First-principles data

[r²SCAN] Ba4CeO12Rh3 (C2/m, #12): DOS(EF) = 0.31 per eV per atom
[r²SCAN] Ba6Mg15In8 (Fm-3m): DOS(EF) = 0.50 per eV per atom
[r2SCAN+rVV10] CaScSe4Sr2 (P2/m, #10): DOS(EF) = 0.31 per eV per atom
[r²SCAN] Ba2GePt (Amm2, #38): DOS(EF) = 0.42 per eV per atom